First-principles data

H at an interstitial site in amorphous InGaZnO4 formed by cooling at 270 K/ps (averaged over samples) was studied in r2SCAN meta-GGA (remark: a learned potential made the glass; the activation energy is too high, to judge by measurements), where its long-range E_m from the lowest-energy site in the +1 charge state equals 1.36 eV.

An In atom (neighbours O at 2.09, 2.11, 2.18, 2.26 and 2.47 Å; H at 1.83 Å; nearest metal In at 3.09 Å; 1.83 Å from the defect) at an O vacancy holding two H (charge 0; as two H on metals; the missing O was bonded to 4 In; nearest metals In at 1.8 Å, In at 2.4 Å, In at 2.5 Å, In at 3.1 Å and In at 3.7 Å) in amorphous In2O3 was studied in r2SCAN meta-GGA (remark: not checked against measurements; a learned potential made the glass; with the core hole its sign may differ), where its initial-state In 1s binding energy relative to the average for indium in the defect-free film equals 0.09 eV and its In 1s binding energy shift in the initial-state approximation, relative to the same atom without the defect equals -0.18 eV.

An O atom (bonded to 2 In and 1 Ga; 2.93 Å from the defect) at an O vacancy (charge 0; the missing O was bonded to 3 In and 1 Ga; nearest metals Ga at 1.7 Å, In at 2.0 Å, In at 2.5 Å, In at 2.7 Å and In at 3.2 Å) in amorphous indium-gallium oxide (1:1 In:Ga) was studied in r2SCAN meta-GGA (remark: such values missed their lab check; a learned potential made the glass; it may ionize in a larger cell), where its ¹⁷O quadrupolar coupling constant C_Q equals 5.32 MHz and its electric field gradient asymmetry parameter equals 0.26.

a t-HfO2 (112) slab in vacuum (P42/nmc, 8 cation layers) (indices referred to a 3.6 × 3.6 × 5.2 Å cell, 3 O adsorbed as peroxide per 36 Å² surface cell on each side) was studied in r2SCAN on r2SCAN+rVV10 geometries (remark: not checked against measurements; it may have no barrier to the lower form; only metastable), where its specific surface energy (mean of both faces, relative to the crystal and free O2 at 0 K) equals 2.24 J/m^2, its formation energy relative to monoclinic P21/c bulk and gas-phase O2 at 0 K equals 782.6 meV per cation, its chemisorption energy per O from O2 as a peroxo species on the bare film (negative when favoured) equals 0.306 eV and its magnitude of the vacuum-level step across the film equals 0.01 eV.

IrSn2 (Fm-3m) (r2SCAN structure) was studied in PBEsol + Boltzmann transport with a constant relaxation time (remark: the same calculation in r2SCAN missed its lab check on Hall coefficients for a constant mean free path), where its normal Hall coefficient at 295 K (low field, negative for n-type conduction) equals 3.64 ×10⁻¹⁰ m³/C.

Within rev-vdW-DF2, ring opening of adsorbed cyclo[C(CH3)(O)CHCHCHCH] to CH3C(O)CHCHCHCH* on Rh(211) (remark: this method missed its lab check) is found to have a barrier height from the adsorbed reactant to the transition state of 0.80 eV.

the gas-phase reaction Se(NMe2)2 → Se(NMe2) + NMe2 was studied in PBE0-D3(BJ), where its r(Se-N), leaving ligand, reactant geometry equals 1.828 Å, its total Mayer-Wiberg bond order to the leaving ligand equals 0.93, its relaxed bond force constant k_relaxed for the bond that dissociates equals 272 N/m, its q_Bader(LG), reactant (LG = leaving group) equals -0.37 e and its unrelaxed electronic dissociation energy equals 191 kJ mol⁻¹.

An O atom (bonded to 2 In, 1 Ga and 1 Zn; 2.83 Å from the defect) at interstitial H (charge +1; as a hydroxyl; nearest metals In at 2.5 Å, Ga at 2.7 Å, In at 2.7 Å, In at 2.9 Å and Ga at 2.9 Å) in amorphous oxide with a metal composition of In:Ga:Zn = 2:1:2 was studied in HSE06 on r2SCAN geometries (remark: such values missed their lab check; a learned potential made the glass), where its ¹⁷O quadrupolar coupling constant C_Q equals -2.55 MHz.

gaseous GeH3(OMe) (name: methoxygermane) was studied in ωB97X-D3(BJ), where its maximum bond angle θ(H-Ge-O) equals 109 deg.

Within GGA-PBEsol, polar orthorhombic (Pca21) ZrO2 with Cd on 6.25% of the cation sites and compensating vacancies on 3.12% of the O sites (zero stress, single Zr30Cd2O62 SQS, homogeneous polarization switching via Pbcm, O ions crossing the cation planes) (remark: not checked against measurements) is found to have an energy barrier for polarization reversal of 129.6 meV per formula unit, an energy difference between the reversed and initial states at fixed dopant positions of 0.2 meV per formula unit and a P_sp (half the switching charge along c) of 62.3 μC cm⁻².

A Si atom (in C4H12N2Si; bonded to 2 N, and to 2 Ru of the surface) of reacted SiH2(NMe2)2 (split into C4H13N2Si (on Ru) and H (on Ru)) on bare Ru(0001) (coverage 0.99 per nm²) was studied in r2SCAN ΔSCF on r2SCAN+rVV10 geometries (remark: its lab check passed, but had no case like this; other products may be lower), where its Si 2p3/2 binding energy (referenced to the Fermi level, calibrated to one measured line) equals 100.09 eV.

acetic acid adsorbed on Si(100)-(2×1), with one NH2 and one H on each dimer, and every NH2 on the same side of the row (molecularly adsorbed at 0.85 per nm²) was studied in RPBE-D3//r2SCAN+rVV10 (remark: not checked against measurements; at best metastable, as a reacted form is lower in r2SCAN+rVV10), where its E_slab+ads − E_slab − E_ads,free equals -0.66 eV.

Within binary-encounter-Bethe (BEB) theory on Hartree-Fock orbitals with an ωB97M-V threshold, gaseous La(SiH3)Cl2 (name: dichloro(silyl)lanthanum) (remark: not checked against measurements; Hartree-Fock's electronic state may differ from DFT's) is found to have a total electron-impact ionization cross section at the peak of 16.3 Å² and an electron energy at the ionization cross section maximum of 63 eV.

Within r2SCAN+rVV10, one H2 molecule in amorphous H12Si108 (a-Si:H, 10 at.% H) (bottleneck in one amorphous cell, ringed by 8 Si atoms, centred 1.19 Å from the closest atom of the unperturbed matrix, shortest contact d(H–H) = 1.62 Å) (remark: a learned potential made the glass; for the intact gas, which may also react with the glass) is found to have a diffusion jump length λ of 7.2 Å, a max net atomic shift over the hop (glass atoms only) of 0.1 Å, an E_m of that single hop from its higher-energy site (coarser settings) of 0.30 eV and an activation energy for that single hop out of the deeper well (coarser computational settings) of 1.63 eV.

C_{Ga} in gallium monophosphide (GaP) (defect charge +1, concentration 1e20 cm⁻³, carrier-phonon scattering not included) was studied in PBEsol (partly with r2SCAN force constants) + T-matrix and Boltzmann transport (remark: the same calculation in r2SCAN missed its lab check on dopants that give free carriers; the defect's scattering is probably a little low), where its ⟨τ_ph-def⁻¹⟩ at 0.5 THz (IFC perturbation only) equals 0.0033 ns⁻¹, its ⟨τ_ph-def⁻¹⟩ at 1 THz (IFC perturbation only) equals 0.067 ns⁻¹, its ⟨τ_ph-def⁻¹⟩ at 1.5 THz (IFC perturbation only) equals 0.62 ns⁻¹, its ⟨τ_ph-def⁻¹⟩ at 2 THz (IFC perturbation only) equals 5.2 ns⁻¹ and its ⟨τ_ph-def⁻¹⟩ at 3 THz (IFC perturbation only) equals 50 ns⁻¹.

bulk solid Sn(C14H22N2) (molecular crystal, space group Cmcm, 2 formula units per primitive cell) was studied in rev-vdW-DF2 (remark: this method missed its lab check on differences between like compounds; this functional's sublimation energies depend on the pseudopotentials), where its ΔE_sub (static, no vibrations) equals 112.2 kJ mol⁻¹, its ΔH_sub(298 K) equals 109.3 kJ mol⁻¹, its negative of the intermolecular contribution to the lattice energy (−U_inter) equals 114.7 kJ mol⁻¹ and its monomer relaxation energy E(optimized) − E(crystal geometry) equals -2.5 kJ mol⁻¹.

Within HSE06 on r2SCAN+rVV10 geometries, a free-standing Hf0.5Zr0.5O2 slab (parent phase: polar orthorhombic Pca21, orientation: (011), cation layers: 4) (bare faces, alternately stacked Hf and Zr planes, polar direction parallel to c) (remark: not checked against measurements; it may have no barrier to the lower form; only metastable; the k-mesh can miss a band edge) is found to have an ionization energy I at the face with positive polarization charge of 6.47 eV, an ionisation energy at the polarisation's negative face of 7.01 eV, a P+ surface electron affinity of 1.53 eV, an EA of the negatively polarized surface of 2.07 eV and a calculated band gap (counting any surface states) of 4.95 eV.

Ge_{As} in gallium monoarsenide (GaAs) (BTE-RTA, T = 300 K, q = -1, n_def = 1e20 cm⁻³, carrier-phonon scattering not included) was studied in HSE06 (partly with r2SCAN force constants) + T-matrix and Boltzmann transport (remark: the same calculation in r2SCAN missed its lab check on dopants that give free carriers; the defect's scattering is probably a little low; the change in the bonds probably reaches beyond the atoms calculated), where its frequency below which phonons carry 50% of the heat equals 1.8 THz and its MFP below which phonons contribute 50% of the lattice thermal conductivity equals 220 nm.

splitting of Ti(CH3)Cl2* into TiCl2* and CH3* on Al-terminated γ-TiAl(110) was studied in optB88-vdW//rev-vdW-DF2 (remark: this method puts whole depositions too far uphill), where its reaction energy at infinite separation of the adsorbed species equals 0.26 eV.

bond cleavage in adsorbed CHCCH yielding CHCC* + H* on the Mo/Si termination of tetragonal MoSi2(110) was studied in RPBE//rev-vdW-DF2 (remark: not checked against measurements), where its reaction energy at infinite separation of the adsorbed species equals 1.01 eV.

gaseous AlCpH⁻ (singlet, rearranged, anion of: (cyclopentadienyl)hydridoaluminium) was studied in ωB97X-D3(BJ), where its closest Al-C distance equals 2.436 Å and its closest Al-H distance equals 1.739 Å.

A C atom (in C3H6O; bonded to 3 H and C; one of 2 alike) of reacted acetone (turned into C4H9O (with CH3 from the slab, on Si)) on amorphous SiO2 surface at a coverage of 4.1 Si-CH3 groups per nm² (coverage = 0.69/nm2) was studied in HSE06 ΔSCF on r2SCAN+rVV10 geometries (remark: not checked against measurements; one small patch, and a learned potential made the glass; other products may be lower), where its core-level C 1s binding-energy shift (relative to C bonded to 3 H and C in gaseous acetone) equals -1.26 eV.

the NF2CF2 + F⁻ channel of DEA to gaseous CF3NF2 (parent molecule: pentafluoromethylamine) was studied in CCSD(T)//ωB97X-D3(BJ) (remark: not checked against measurements), where its thermochemical threshold E_th(0 K) equals 2.06 eV.

An O atom (bonded to 2 In and 2 Zn at 1.96 to 2.20 Å) in amorphous oxide with a metal composition of In:Ga:Zn = 1:1:4 (quenched sample no. 4, free of defects) was studied in r2SCAN meta-GGA (remark: such values missed their lab check; a learned potential made the glass; the sign means little, as η is near 1), where its ¹⁷O quadrupolar coupling constant C_Q equals -2.43 MHz and its electric field gradient asymmetry parameter equals 0.93.